Simulation summary

We ran r2SCAN+rVV10 on the (011) surface plane of orthorhombic aluminum vanadate [Cmcm] and found that its ionization energy is 8.21 eV.